First-principles data

## δ-TiN, neutral N vacancy defect (VN), 32-atom cell, Ti-rich
PET-MAD-S 1.6 (machine-learned potential) results
E$_{f}$: -1.38 eV